{"compound": "TiIrGa2", "space_group": "Cmcm, orthorhombic", "system": "Mössbauer hyperfine parameters of 193Ir", "method": "DFT-r2SCAN", "Ir isomer shift δ (vs. Ir metal) [mm/s]": 0.49}
{"compound": "AlTeBr", "space_group": "P21/c", "method": "r2SCAN+rVV10", "mean atomic volume [Å³ per atom]": 32}
{"compound": "NaSr3Gd(PO4)3F", "space_group": "P-3, trigonal", "method": "DFT-r2SCAN", "number of 2p electrons per oxygen atom in filled states": 5.1, "occupied O 2p band centre relative to the VBM [eV]": -2.21, "number of 2p electrons per fluorine atom in filled states": 5.8, "occupied F 2p band centre relative to the VBM [eV]": -2.33}
{"compound": "Mg8Bi", "space_group": "I4/mmm, tetragonal", "method": "DFT-r2SCAN", "optical absorption per unit volume of a small spherical particle in water between 400 and 700 nm [μm²/μm³]": 9.0, "optical absorption per unit volume of a small spherical particle in water between 700 and 1350 nm [μm²/μm³]": 1.8}
{"compound": "CsAgNpS3", "space_group": "Cmcm, orthorhombic", "method": "r2SCAN+rVV10", "B/G": 1.56, "longitudinal elastic wave velocity (vl) [km/s]": 3.40, "vt [km/s]": 2.00, "mean sound velocity vm [km/s]": 2.21, "Debye characteristic temperature [K]": 220, "amorphous limit of the lattice thermal conductivity [W/mK]": 0.46}
{"compound": "CoC6N6H3", "space_group": "P-31m, trigonal", "method": "DFT-HSE06", "calculated Eg (direct) [eV]": 6.74, "calculated fundamental gap including spin–orbit effects [eV]": 6.73}
{"compound": "Mg14InAl", "space_group": "P4/mmm", "method": "DFT-r2SCAN", "plasma energy [eV]": 7.22, "r.m.s. Fermi speed [×10⁵ m/s]": 10.7, "ρ0 × λ [×10⁻¹⁶ Ω m²]": 10.5, "lowest plasma frequency ωp [eV]": 7.17, "Drude plasma energy (maximum over directions) [eV]": 7.31, "ρλ along the most favorable axis [×10⁻¹⁶ Ω m²]": 10.4}
{"compound": "ZrTeO5", "space_group": "C2/c, monoclinic", "method": "DFT-HSE06", "calculated energy band gap [eV]": 3.7}
{"compound": "YNiSi", "space_group": "Pnma, orthorhombic", "method": "DFT-r2SCAN", "average Bader volume per Y atom [Å³]": 14.6, "average Bader volume per Ni atom [Å³]": 16.4, "average Bader volume per Si atom [Å³]": 19.9}
{"compound": "Rb2ZnSn", "space_group": "Cmcm, orthorhombic", "method": "DFT-r2SCAN", "electric field gradient Vzz at Rb [×10²¹ V/m²]": -1.85, "electric field gradient asymmetry η at the rubidium nucleus": 0.35, "Rb quadrupolar coupling constant CQ (absolute value) [MHz]": 5.97, "highest Rb NQR frequency [MHz]": 3.04, "electric field gradient Vzz at Zn [×10²¹ V/m²]": -13.0, "electric field gradient asymmetry η at the zinc nucleus": 0.31}
{"compound": "La3Cu2Sn4", "space_group": "C2/m", "method": "DFT-r2SCAN", "worst-axis ρ0λ [×10⁻¹⁶ Ω m²]": 45.9}
{"compound": "Ba2Zn5Sn", "space_group": "Cmcm", "method": "DFT-r2SCAN", "average partial charge on barium by Bader partitioning [e]": 1.18, "average partial charge on zinc by Bader partitioning [e]": -0.28, "average partial charge on tin by Bader partitioning [e]": -0.99}
{"compound": "Ba2CuWO6", "space_group": "C2/m, monoclinic", "method": "DFT-r2SCAN", "B0 [GPa]": 109}
{"compound": "Ni7Sn", "space_group": "Fm-3m, cubic", "method": "DFT-r2SCAN", "plasma energy [eV]": 3.98, "r.m.s. Fermi speed [×10⁵ m/s]": 3.00, "ρ0 × λ [×10⁻¹⁶ Ω m²]": 11.7, "spin polarization of the current [%]": 36}
{"compound": "Pt6Cu5Al", "space_group": "Cmmm, orthorhombic", "method": "DFT-r2SCAN", "optical absorption per unit volume of a small spherical particle in water between 400 and 700 nm [μm²/μm³]": 17, "optical absorption per unit volume of a small spherical particle in water between 700 and 1350 nm [μm²/μm³]": 4.8}
{"compound": "Ag3Sc3TiS8", "space_group": "R-3m, rhombohedral", "method": "DFT-r2SCAN", "average Bader volume per Ag atom [Å³]": 18.6, "average Bader volume per Sc atom [Å³]": 10.1, "average Bader volume per Ti atom [Å³]": 9.0, "average Bader volume per S atom [Å³]": 25.9}
{"compound": "Ti6RhGa5", "space_group": "Immm", "method": "DFT-r2SCAN", "logarithmic derivative of the magnetic moment with respect to volume": 3.41, "bulk modulus [GPa]": 131}
{"compound": "ordered K0.25Na0.5Li0.25H", "space_group": "Cmcm, orthorhombic", "method": "DFT-r2SCAN", "electron band mass [m_0]": 0.62}
{"compound": "K3GaS3", "space_group": "P2_1/c, monoclinic", "method": "r2SCAN+rVV10 shifted to the HSE06 gap", "RI (long-wavelength limit)": 1.92, "high-frequency dielectric constant ε∞": 3.70, "n(589 nm)": 1.99, "optical birefringence (λ → ∞)": 0.032, "589 nm birefringence": 0.036, "Abbe value": 21}
{"compound": "Ca2Mg2Pd15", "space_group": "R-3m", "method": "DFT-r2SCAN", "worst-axis ρ0λ [×10⁻¹⁶ Ω m²]": 15.4}
{"compound": "La3SeS2", "space_group": "P-3m1, trigonal", "method": "r2SCAN+rVV10", "La-5d N(EF) per eV per La atom": 0.82, "La-4f N(EF) per eV per La atom": 0.21, "Se-4p N(EF) per eV per Se atom": 0.064, "S-3p N(EF) per eV per S atom": 0.063}
{"compound": "Ba2AgAs", "space_group": "R-3m, rhombohedral", "method": "DFT-HSE06", "calculated energy band gap [eV]": 1.1}
{"compound": "RbLi2CeBr6", "space_group": "R-3, rhombohedral", "method": "DFT-HSE06", "calculated Eg (direct) [eV]": 4.83}
{"compound": "MgNbCo2", "space_group": "P4/mmm, tetragonal", "method": "DFT-r2SCAN", "density of states at the Fermi energy [per eV per atom]": 0.42}